Computed values

Al$_{6}$BAs$_{7}$ [R3m], neutral B vacancy (VB), 56-atom supercell by r²SCAN+D4 -> total spin moment m$_{s}$ of the cell 1 Bohr magnetons, maximum spin magnetic moment on a single atom 0.101 Bohr magnetons
Al$_{2}$BP$_{2}$As [P3m1], neutral As vacancy (VAs), 54-atom supercell by HSE -> total spin moment m$_{s}$ of the cell 1 Bohr magnetons, maximum spin magnetic moment on a single atom 0.148 Bohr magnetons